Calculated properties

tetragonal RuNiAl₂ (No. 123), -1.6% biaxial strain parallel to (001); DFT (PBE); lowest optical-branch frequency at the BZ center (negative for an imaginary mode) 166.2 cm^-1
orthorhombic MgSn₂ZnO₄ (No. 44), at 3 GPa; r2SCAN+rVV10; a-axis length 5.405 angstrom; b 5.511 angstrom; cell parameter along the c axis 8.173 angstrom; crystal density 5.335 g/cm³; mean nearest-neighbor separation 2.036 angstrom; average distance from the Mg site to its 4 nearest neighbors 1.984 angstrom